Calculated properties

Task: estimate the r2SCAN+D3(BJ) result for monoclinic Pt₄SSe₄Te₃ (Pm, no. 6) (+1.2% [010]/[001] shear strain).
Answer: mean distance to the nearest neighbour 2.540 Å, shortest distance from Pt to its first shell of neighbours 2.459 Å and longest distance from Pt to its first shell of neighbours 2.658 Å